Calculated properties

Q: What does r2SCAN+rVV10 give for wurtzite GaN co-doped with Mg (8.33% of cation sites) and Ta (4.17% of cation sites) (cell and ions relaxed to zero stress, single Ga$_{42}$Mg$_{4}$Ta$_{2}$N$_{48}$ SQS cell)?
A: The average AIM (Bader) charge of Ga is 1.66 e, the average AIM (Bader) charge of Mg is 1.70 e, the average AIM (Bader) charge of Ta is 2.51 e and the average AIM (Bader) charge of N is -1.70 e.

Task: estimate the r2SCAN+rVV10 result for charge-compensated Ga-doped tetragonal Hf$_{0.5}$Zr$_{0.5}$O$_{2}$ (P42/nmc) with Ga on 6.25% of cation sites and vacancies on 1.56% of O sites (lattice-matched to the polar phase's (001) plane under -1% biaxial strain, own minimum-energy orientation, cation disorder from a single Hf$_{15}$Zr$_{15}$Ga$_{2}$O$_{63}$ SQS).
Answer: average AIM (Bader) charge of Ga 1.99 e, average AIM (Bader) charge of Hf 2.73 e, average AIM (Bader) charge of Zr 2.69 e and average AIM (Bader) charge of O -1.35 e

Task: estimate the r2SCAN+rVV10 result for w-Ga$_{0.75}$Sc$_{0.25}$N with mutually compensating cation and nitrogen vacancies (2.08% and 2.08% of the respective sublattices) (cell and ions relaxed to zero stress, single Ga$_{35}$Sc$_{12}$N$_{47}$ SQS cell).
Answer: average AIM (Bader) charge of Ga 1.64 e, average AIM (Bader) charge of Sc 1.89 e and average AIM (Bader) charge of N -1.70 e

Q: What does r2SCAN+rVV10 give for wurtzite GaN alloyed with B at 4.17% of the cation sites ((0001) film, ε$_{xx}$ = ε$_{yy}$ = -1%, single SQS cell (Ga$_{46}$B$_{2}$N$_{48}$))?
A: The average AIM (Bader) charge of Ga is 1.67 e, the average AIM (Bader) charge of B is 2.22 e and the average AIM (Bader) charge of N is -1.69 e.